First-principles data

Compound; Symmetry; System; Theory; Remark; Result
BaMnSb₂O₈; C2/m; in the BaMnAs₂O₈ lattice; DFT-HSE06; -; "average nearest-neighbor distance ⟨dNN⟩ 1.923 Å; mean Sb-site bond distance (CN = 4) 1.878 Å"
Hf₄CrN₄; I4/m; in the Hf₄TiN₄ lattice; DFT-r2SCAN; -; "average nearest-neighbor distance ⟨dNN⟩ 2.170 Å; mean Cr-site bond distance (CN = 4) 2.185 Å"
NbNO₂F₆; C2/m; in the VNO₂F₆ lattice; r2SCAN+D3(BJ); doubtful; "average nearest-neighbor distance ⟨dNN⟩ 1.670 Å; mean Nb-site bond distance (CN = 6) 1.902 Å"
NbTa₈; I4/mmm; in the NbW₈ lattice; DFT-r2SCAN; -; "average nearest-neighbor distance ⟨dNN⟩ 2.752 Å; mean Ta-site bond distance (CN = 8) 2.760 Å"
BeSe; P3̄m1; in the BeS lattice; HSE06+D3; -; "average nearest-neighbor distance ⟨dNN⟩ 2.146 Å; mean Se-site bond distance (CN = 4) 2.178 Å"
Fe2Pt5Zn; I4/mmm; on the lattice of Fe2Ni5Zn; DFT-PBEsol; -; "average nearest-neighbor distance ⟨dNN⟩ 2.426 Å; mean Pt-site bond distance (CN = 12) 2.494 Å"
NpSi; P2₁/m; +4.5% (100) biaxial strain, out-of-plane dimension fixed; DFT-PBEsol; doubtful: this method may have relaxed the cell to another structure than the given one; "average nearest-neighbor distance ⟨dNN⟩ 2.693 Å; min. Np–1NN distance 2.905 Å; largest Np–ligand distance in the first coordination shell 3.110 Å"
Cu₂InAlO₄; P2/m; +1% (100) biaxial strain, out-of-plane dimension fixed; DFT-r2SCAN; -; "average nearest-neighbor distance ⟨dNN⟩ 1.906 Å; min. O–1NN distance 1.858 Å; largest O–ligand distance in the first coordination shell 2.189 Å"
Al₃SbSeS₂; Cm; in the Al₃AsSeS₂ lattice; r2SCAN+rVV10; -; "average nearest-neighbor distance ⟨dNN⟩ 2.341 Å; mean Sb-site bond distance (CN = 4) 2.772 Å"
Hg4SSe2Te; P2/m; on the lattice of Pb4SSe2Te; DFT-r2SCAN; -; "average nearest-neighbor distance ⟨dNN⟩ 3.065 Å; mean Hg-site bond distance (CN = 6) 3.113 Å"
FeRh2Ga3; P4/mmm; on the lattice of FeRh2Al3; DFT-r2SCAN; -; "average nearest-neighbor distance ⟨dNN⟩ 2.511 Å; average first-shell bond length around the Ga site 2.663 Å"
87R-SiC; R3m; +2.4% (112̄0) biaxial strain, out-of-plane dimension fixed; DFT-HSE06; -; "average nearest-neighbor distance ⟨dNN⟩ 1.903 Å; min. C–1NN distance 1.902 Å; largest C–ligand distance in the first coordination shell 1.932 Å"
Cu₂GeS₃; Imm2; +1.5% (001) biaxial strain, out-of-plane dimension fixed; DFT-r2SCAN; -; "average nearest-neighbor distance ⟨dNN⟩ 2.267 Å; min. Cu–1NN distance 2.293 Å; largest Cu–ligand distance in the first coordination shell 2.335 Å"
FeCoO₄; Imm2; in the FeIrO₄ lattice; DFT-PBEsol; -; "average nearest-neighbor distance ⟨dNN⟩ 1.898 Å; mean Co-site bond distance (CN = 6) 1.919 Å"
V₂Cr₂C₃; C2/m; +1.5% (001) biaxial strain, out-of-plane dimension fixed; DFT-r2SCAN; -; "average nearest-neighbor distance ⟨dNN⟩ 1.976 Å; min. C–1NN distance 1.951 Å; largest C–ligand distance in the first coordination shell 2.089 Å"
rutile SnO₂; P4₂/mnm; uniaxial ε_[110] = +1.6%, ε⊥ = 0; DFT-HSE06; -; "average nearest-neighbor distance ⟨dNN⟩ 2.063 Å; min. O–1NN distance 2.057 Å; largest O–ligand distance in the first coordination shell 2.093 Å"
Ti₃Ni₂Si₃Ge; Cm; in the Hf₃Ni₂Si₃Ge lattice; DFT-r2SCAN; -; "average nearest-neighbor distance ⟨dNN⟩ 2.397 Å; average first-shell bond length around the Ti site 2.895 Å"
NbFeIrNi; Pmmm; spins up-up-down; DFT-PBEsol; -; average nearest-neighbor distance ⟨dNN⟩ 2.621 Å
Cd2SSe; -; sheet; DFT-PBEsol; -; "average nearest-neighbor distance ⟨dNN⟩ 2.663 Å; thickness between the outermost atoms 3.128 Å; lattice parameter along the a axis 3.790 Å; mean Cd-site bond distance (CN = 3) 2.697 Å"
ZrTi₂PdSi₄; Pm; +2.4% (010) biaxial strain, out-of-plane dimension fixed; DFT-r2SCAN; -; "average nearest-neighbor distance ⟨dNN⟩ 2.560 Å; min. Ti–1NN distance 2.596 Å; largest Ti–ligand distance in the first coordination shell 3.087 Å"
Zr2SnC; P63/mmc; on the lattice of Zr2GeC; DFT-r2SCAN; -; "average nearest-neighbor distance ⟨dNN⟩ 2.441 Å; mean Sn-site bond distance (CN = 6) 2.941 Å"
FeWO₄Cl; Pmmn; spin spiral with a rotation angle of 90°; rev-vdW-DF2; -; average nearest-neighbor distance ⟨dNN⟩ 1.877 Å
Li₂TlGaSe₄; I4̄2m; +1.5% shear, axes [001] and [110]; DFT-HSE06; -; "average nearest-neighbor distance ⟨dNN⟩ 2.476 Å; min. Ga–1NN distance 2.417 Å; largest Ga–ligand distance in the first coordination shell 2.422 Å"
C₈H₆N₂O₂Se₄; P1̄; in the C₈H₆N₂O₂S₄ lattice; r2SCAN+D3(BJ); -; "average nearest-neighbor distance ⟨dNN⟩ 1.318 Å; average first-shell bond length around the Se site 1.844 Å"